First-principles data

Compound	Symmetry	Method	Surface energy [J m⁻²]
B2TaTi (210)	P2_1/m	r2SCAN	3.2